Computed values

| formula | symmetry | theory | net magnetization [μ_B/atom] |
|---|---|---|---|
| rhombohedral Ge4As2Te7 | R-3m | r2SCAN+D4 | 0.00 |
| cubic La3SbI3 | I4132 | r2SCAN | 0.00 |
| rhombohedral ZnSnBiSb | R3m | r2SCAN+rVV10 | 0.00 |
| tetragonal ReCd7In16Ge8As32 | I-42m | r2SCAN+rVV10 | 0.00 |